DFT results

## AlBNP(11-20) slab (P3m1), 4.7 Å thick film
DFT-LDA results
ionization potential (IP): 5.54 eV

## LaAg<sub>2</sub>Zn(11-20) slab (R-3m), 11.4 Å thick film
DFT (PBEsol) results
electronic density of states near the Fermi level (within about 0.2 eV): 0.801 states/eV per atom

## In<sub>2</sub>Al<sub>2</sub>As<sub>3</sub>Sb (Amm2), Zn substitutional on Al, with 12.5% zinc
r2SCAN meta-GGA results
a-axis lattice constant: 4.171 Å
lattice constant b: 8.548 Å
c-axis length: 12.12 Å
mean distance between the dopant and its 4 nearest neighbours: 2.511 Å
volumetric strain based on volume per atom: -0.341 %

## Cs<sub>2</sub>Li<sub>3</sub>At<sub>5</sub>(010) slab (C2/m), 4.8 Å thick film
HSE06 hybrid DFT results
calculated E<sub>gap</sub>: 4.35 eV

## BiSb3Te3S3 (Pm)
DFT (PBEsol) results
ΔH<sub>f</sub>: -0.17 eV atom⁻¹

## CoCuInBi (Pmc2<sub>1</sub>)
DFT (PBEsol) results
cell volume per atom: 17.6 Å^3/atom

## Hf<sub>2</sub>ZrTi<sub>7</sub>Zn<sub>10</sub> (I4mm)
DFT (PBEsol) results
electronic density of states near the Fermi level (within about 0.4 eV): 0.659 states/eV per atom
G<sub>H</sub>: 54.48 GPa
modulus of elasticity (Hill average): 142.8 GPa
mixing energy relative to HfZr<sub>4</sub>Zn<sub>5</sub> and HfTi<sub>4</sub>Zn<sub>5</sub> in the P4/mmm structure: 3.878 meV/atom
Poisson's ratio from the Hill-averaged bulk and shear moduli: 0.311
polycrystalline longitudinal sound velocity: 5.106 km s⁻¹

## LaYGa<sub>2</sub>Al<sub>2</sub> (P-3m1), neutral Al-site vacancy, 24-atom supercell, elemental reference states
OFR2 results
remark: doubtful: it includes the strain energy of another functional's geometry
energy of formation: 1.82 eV

## Sc<sub>2</sub>PdCu<sub>2</sub>(110) slab (I4/mmm), 11.6 Å thick film
r2SCAN meta-GGA results
specific surface energy: 1.37 J m-2

## TiMoVO<sub>6</sub>(100) slab (P4<sub>2</sub>nm), 4.7 Å thick film
DFT-LDA results
work function: 5.39 eV

## ScHfCo2 (P4/mmm)
MS1 results
net spin moment: 0.32 μB per atom

## HfZr<sub>4</sub>N(110) slab (P-1), 3.7 Å thick film
r2SCAN meta-GGA results
mean NN distance: 2.303 Å
slab thickness d between the centres of the outermost atoms: 2.821 Å
shortest nearest-neighbor distance: 2.147 Å